Calculated properties

| formula | symmetry | system | functional | remark | result |
|---|---|---|---|---|---|
| tetragonal (P42/nmc) HfO2 with Si on 6.25% of the cation sites | - | clamped to the polar phase's (111) plane at -3% biaxial strain, in its own lowest orientation, one quasi-random Hf30Si2O64 cell | DFT (LDA) | not checked against measurements; the tetragonal cell is distorted, and is tetragonal only on average | average high-frequency dielectric constant ε∞ 4.98 |
| an isolated pair of neutral Na and Y atoms | - | lowest electronic state found, head-on collision, by centre-of-mass energy | scalar-relativistic LDA | not checked against measurements | minimum internuclear distance at a collision energy of 1000 eV 0.4794 Å; minimum internuclear distance at a collision energy of 3000 eV 0.313 Å |
| α-AlF3(01-12) with one added AlF3 unit | - | reaction Al* + F* + HNMe2(g) → Al(NMe2)* + HF(g) at the added Al atom (originally bonded to 5 F), 1.92 nm² cell | rev-vdW-DF2//r2SCAN+rVV10 | not checked against measurements | ΔE_uptake of the ligand 0.32 eV |
| amorphous In-Ga-Zn-O (In:Ga:Zn = 1:3:2) | - | Zn atom (bonded to 4 O; 3.88 Å from the defect) at an O vacancy holding one H (charge -1; as H on metal; the missing O was bonded to 1 In, 1 Ga and 2 Zn; nearest metals Zn at 1.4 Å, Ga at 1.6 Å, Zn at 2.3 Å, In at 2.4 Å and Ga at 3.4 Å) | LAK on r2SCAN geometries | such values missed their lab check; a learned potential made the glass; it may ionize in a larger cell; metals trap two of the electrons, and in HSE06 such forms are almost never as stable as charge +1 | zinc-67 quadrupolar coupling C_Q 33.0 MHz |
| rhombohedrally stacked bilayer MoSi2N4 (AbBcBbA–BcCaCcB) | - | stacking listed bottom to top, anions in uppercase, symmetric dual-gate doping, electronic temperature 300 K, fixed atomic positions, step = top minus bottom vacuum potential, both extrapolated to the midplane between the outermost atoms | DFT (LDA) | the same calculation in r2SCAN+rVV10 missed its lab check | potential jump when doped with 3×10¹³ e⁻/cm² 19.5 mV |
| gas-phase abstraction from RhCl(CO)2 by CH3 to form Rh(CO)2 and CH3Cl | - | - | transition-state theory with Eckart tunneling on ωB97M-V//ωB97X-D3(BJ) | not checked against measurements; the pair may be trapped as a complex | log₁₀ of the second-order rate constant (cm³ molecule⁻¹ s⁻¹) in the infinite-pressure limit at 100 °C -17.7; log₁₀ of the second-order rate constant (cm³ molecule⁻¹ s⁻¹) in the infinite-pressure limit at 200 °C -16.8; log₁₀ of the second-order rate constant (cm³ molecule⁻¹ s⁻¹) in the infinite-pressure limit at 300 °C -16.2; log₁₀ of the second-order rate constant (cm³ molecule⁻¹ s⁻¹) in the infinite-pressure limit at 400 °C -15.7 |
| a-Si3N4 slab terminated by NH2 (4.3 nm⁻²) and NH (4.3 nm⁻²) | - | reaction N-H* + Ru(EtCp)2 → N-Ru(EtCp)* + EtCpH (Ru(EtCp)2 = bis(ethylcyclopentadienyl)ruthenium) at a full inhibitor layer of methanesulfonic acid (bound by MeSO3H + NH2* → CH3SO3* + NH3; 3.4 per nm²), cell footprint 1.16 nm², gas pressure set to 10 Pa | transition-state theory on optB88-vdW//r2SCAN+rVV10 | not checked against measurements; a higher saddle may lie on the way; its edge-sharing tetrahedra may be unusually reactive; one patch of a glass that a learned potential made; the slab has a lower form; with estimated vibrations | Arrhenius activation energy for reaction from the adsorbed state (250 °C) 4.22 eV; log10 of the surface reaction rate constant relative to the adsorbed state, k in s⁻¹, T = 250 °C -27.8; log10(k_rev/s⁻¹) at 250 °C 5.2; log10 of the reaction probability at 250 °C -37.6 |
| a single Cu adatom on one layer of pseudomorphic Ag on Mo(110) | - | - | transition-state theory on RPBE with r2SCAN+rVV10's prefactor | not checked against measurements; the clean slab's structure differs between functionals; the added element's arrangement is assumed | jump rate per path along the easiest diffusion direction at 25 °C 3.7e+08 s⁻¹; jump rate per path along the easiest diffusion direction at 100 °C 2.2e+09 s⁻¹; jump rate per path along the easiest diffusion direction at 250 °C 1.6e+10 s⁻¹; jump rate per path along the easiest diffusion direction at 400 °C 4.8e+10 s⁻¹ |
| Co6Ge6Hf | P6/mmm, hexagonal | at the r2SCAN equilibrium geometry | LAK + Boltzmann transport with a constant mean free path | the same calculation in r2SCAN missed its lab check; so anisotropic that a polycrystal's value can lie far from the mean | apparent carrier density 1/(e·abs(⟨RH⟩)) at 295 K 3.51 ×10²² cm⁻³; Hall mobility at 295 K divided by the mean free path in nm 1.12 cm2/V·s |
| TiN(100) (clean surface) | - | reaction [C5H9O2]* + Ru(EtCp)2 → EtCp* + [C5H9O2]Ru(EtCp)* (Ru(EtCp)2 = bis(ethylcyclopentadienyl)ruthenium) at a full inhibitor layer of pivalic acid (bound by tBuCOOH → C5H9O2* + ½ H2; 3.9 per nm²), cell footprint 1.78 nm², gas pressure set to 10 Pa | transition-state theory on rev-vdW-DF2//r2SCAN+rVV10 | not checked against measurements; from a constrained structure, not a true saddle; its electronic state is in doubt; the final products' energy is unknown; the reference layer relaxed to a lower form; with estimated vibrations | log10 of the site-normalized net reaction rate in s⁻¹ at 150 °C, with competing channels neglected -119.6; log10 of the site-normalized net reaction rate in s⁻¹ at 250 °C, with competing channels neglected -96.9; log10 of the site-normalized net reaction rate in s⁻¹ at 350 °C, with competing channels neglected -81.5 |
| F at the Σ5 (210)[001] symmetric tilt grain boundary in fcc Rh | - | one solute atom per 0.81 nm² | RPBE | only its sign in r2SCAN was checked against measurements | Rice-Wang strengthening energy per solute atom (positive = strengthening, negative = embrittling), solute left at its as-cleaved site -2.85 eV |
| the gas-phase reaction SiH3(NHEt) → SiH2 + EtNH2 | - | - | PBE0-D3(BJ) | not checked against measurements | ΔrH(298 K) 281.6 kJ mol⁻¹; reaction entropy at 298 K and 1 bar 146 J/(mol K) |
| α-cristobalite SiO2(101) with 4.9 single silanols per nm² | - | band of the Si-O stretch of OH bonded to Hf and Si (mixed with the motion of the slab's own bonds; one mode per cell) at the reacting site after the step O-HfCl3* + NH3 → O-HfCl2(NH2)* + HCl (earlier: HfCl4 binds at O-H and loses Cl as HCl), 1.6 nm² cell | DFT-PBEsol | such values missed their lab check in r2SCAN+rVV10; the product may have lower forms | ω_harm 815 cm^-1 |
| [Co(C6H5O)(H2O)5]⁺ in aqueous solution | - | octahedral, quartet, ligand bound by 1 phenolic O; ligand, in any protonation state: phenolate | ωB97M-V/SMD//B3LYP-D4 with no outer waters | - | q_IAO(Co) 1.41 e; intrinsic atomic orbital charge on the phenolate ligand -0.80 e; average net charge per water ligand from IAO population analysis 0.08 e; partial charge on the most positive H atom from intrinsic atomic orbital analysis 0.434 e; net spin population (α − β) on Co 2.78 |
| gas-phase reaction TaCl5 + H2O → TaCl4(OH) + HCl | - | - | CCSD(T)//PBE0-D3(BJ) | not checked against measurements; the barrier from the reactants' complex may be much higher | single-step enthalpy barrier at 298 K from separated reactants 6.6 kJ mol⁻¹ |
| Σ3 (111)[1-10] symmetric tilt grain boundary of CsCl-structured NiAl with B in interstitial sites | - | 1.76 solute atoms/nm² | LAK + Landauer transport | the same calculation in r2SCAN missed its lab check on pure metals' clean boundaries; may not be converged | change in specific resistance relative to the clean grain boundary 0.015 fΩ m²; Sharvin-corrected specific resistance 0.733 fΩ m²; average electron reflection coefficient 44.2 %; conductance per area from the Landauer formula 0.6023 ×10¹⁵ S/m² |
| one Pb atom on suspended single-layer 1T-PtS2 with a closest-spaced pair of V_S, one per face | - | - | RPBE on r2SCAN+rVV10 geometries | not checked against measurements; the empty opening is metastable | barrier to cross the sheet from its landing position 2.28 eV |
| interstitial H atom in the vicinity of the a-SiO2/a-InGaZnO4 interface | - | 4.0 Å inside a-InGaZnO4 from interface 2, coordinated by 1 O (q = +1) or 1 Ga (q = -1) | HISS | one site in one model; a metastable level in HSE06; the same calculation in HSE06 missed its lab check | 0/-1 trap level above the valence band edge of amorphous InGaZnO4 2.07 eV |
| RuAl(110) surface carrying 1.0 Cl atoms per nm² on its terrace | - | etch step *AlCl + *Cl → AlCl2(g) (the Al is an adatom, and takes Cl from the terrace), 1.00 nm² supercell | r2SCAN+rVV10 | r2SCAN+rVV10's magnetism here may be an artefact; the open-shell product is less sure | zero-point energy correction to the reaction energy, products separated -0.04 eV |
| HBr adsorbed on fluorinated bixbyite In2O3(111), with 3.4 bridging F per nm² | - | coverage 0.56 per nm², intact | r2SCAN+rVV10 | at best metastable, as a reacted form is lower in r2SCAN+rVV10 | surface distortion energy 0.04 eV; adsorbate deformation energy 0.00 eV; interaction energy between the deformed adsorbate and the deformed surface -0.57 eV; nonlocal correlation contribution to the adsorption energy (dispersion) -0.17 eV; change in zero-point vibrational energy on adsorption 0.04 eV; highest harmonic wavenumber of the adsorbate 2569 cm^-1 |
| gaseous TaF3(OiPr) | - | name: trifluoro(isopropoxo)tantalum | ωB97M-V//ωB97X-D3(BJ) | not checked against measurements | adiabatic electron affinity Eea 1.48 eV |
| aluminum (110) surface, bare before adsorption, with 1.1 × 10¹⁴ H atoms/cm² adsorbed | - | reaction 1/2 H2(g) → H(surface), 0.90 nm² supercell | rev-vdW-DF2//r2SCAN+rVV10 | r2SCAN+rVV10 missed its lab check | average reaction energy from zero to this coverage 0.07 eV |
| pristine Ru(0001) | - | bis(ethylcyclopentadienyl)ruthenium adsorbed on a full inhibitor layer of acetylacetone (enol) (bound by Hacac → C5H7O2* + ½ H2; 2.5 per nm²), less one molecule per cell,, cell footprint 1.57 nm², gas pressure set to 10 Pa | transition-state theory on optB88-vdW//r2SCAN+rVV10 | not checked against measurements; with estimated vibrations | log10 of the equilibrium site occupancy (fraction of sites) by the intact molecule at 250 °C, neglecting reactions -3.6 |
| unsupported 2-cation-layer (100) slab cleaved from ferroelectric o-Hf0.5Zr0.5O2 (Pca21) | - | adsorbate-free, polar axis c, Hf and Zr ordered in alternate layers, +/− faces defined by the as-cleaved polarization | one-shot HSE06 on r2SCAN+rVV10 orbitals and geometries | not checked against measurements; the film left that phase as it relaxed, and what it became depends on the search | surface excess energy per unit area relative to the parent crystal, averaged over both sides 1.252 J m-2; ΔE vs. bulk monoclinic (P21/c) 1062.6 meV per cation |